DFT results

Calculations on a sheet of Sn3S2Se4 [Cm] (2-layer stack) with MACE-MPA-0+D3(BJ) (machine-learned potential) yield a cleavage energy E_cl of 0.4 J/m^2.